Q: What does r2SCAN+rVV10//rev-vdW-DF2 give for atomic H adsorbed on Ru(0001) precovered with 1.3 cod per nm² (1.59 nm² cell, cod: 1,5-cyclooctadiene) (remark: the same calculation in rev-vdW-DF2 missed its lab check on clean surfaces; the clean surface's cell may differ in width)?
A: The change in E_ads with respect to the pristine surface (positive = less strongly bound) is 0.01 eV.

Task: estimate the rev-vdW-DF2 result for MoO2(acac)2 adsorbed on Mo(110) precovered with 1.7 acac per nm² (1.75 nm² cell, acac: acetylacetonate) (remark: this method missed its lab check on clean surfaces; an adsorbed state may be short-lived; the search may have missed a lower arrangement of the layer).
Answer: change in E_ads with respect to the pristine surface (positive = less strongly bound) 0.56 eV